Cd2HgSe3 (Imm2) was studied in DFT (r2SCAN), where its formation energy from the elements equals -0.58 eV/atom. Within DFT-PBEsol, F₄K₂Ni (I4/mmm) (remark: not the ground state) is found to have a formation energy from the elements of -2.34 eV/atom. Within DFT (LDA), Na₃Te₄V (I4̄3m) is found to have a formation energy from the elements of -0.53 eV/atom. Within PET-OMAD-S (machine-learned potential), WSb2 (Pa-3) is found to have a formation energy from the elements of 0.80 eV/atom. O₆P₂W (C2/m) was studied in DFT-PBEsol, where its formation energy from the elements equals -1.50 eV/atom. NbRe₄W₂ (I4mm) was studied in DFT (LDA) (remark: doubtful: it includes the strain energy of another functional's geometry), where its formation energy from the elements equals 0.12 eV/atom. Ru2PtNiAl4 (P4mm) was studied in r²SCAN+rVV10, where its formation energy from the elements equals -0.81 eV/atom. Within PET-OMat-S (machine-learned potential), NbNi₁₂Sb₂Zr (I4/mmm) is found to have a formation energy from the elements of -0.23 eV/atom. Within MACE-MPA-0 (machine-learned potential), Co₃Nb (R3̄m) is found to have a formation energy from the elements of -0.15 eV/atom. In experiments on Co3Nb (phase not stated), the formation enthalpy is -14.1 kcal/mol (298 K). C₂Hf₃NbSi₂ (P3m1) was studied in DFT-PBEsol, where its formation energy from the elements equals -0.80 eV/atom. Fe4PdMn4 (I4/mmm) was studied in DFT-PBEsol (remark: doubtful), where its formation energy from the elements equals 0.07 eV/atom. Within SOGGA11, Sr2CuNi3P4 (P-4m2) (remark: doubtful: it includes the strain energy of another functional's geometry) is found to have a formation energy from the elements of -0.74 eV/atom.